crystal & symmetry & method & relative coherence contribution to the lattice thermal conductivity at room temperature (r2SCAN+U) [%] & mode-averaged phonon linewidth normalized by frequency at room temperature in r2SCAN with a Hubbard U correction [%] \\
\hline
VSnO4 & Cmmm & Boltzmann equation in r2SCAN+U & 1.94 & 1.7 \\
VTa4CaO12 & P1 & Boltzmann equation in r2SCAN+U & 15.3 & 2.9 \\